DFT results

* double perovskite Ba$_2$MnMoO$_6$, start: r²SCAN: DFT (r²SCAN) starting DFT (r2SCAN) gap for G0W0 0.97 eV
* tetragonal B$_2$MnO$_4$ in I$\bar{4}$, start: r²SCAN: DFT (r²SCAN) starting DFT (r2SCAN) gap for G0W0 3.57 eV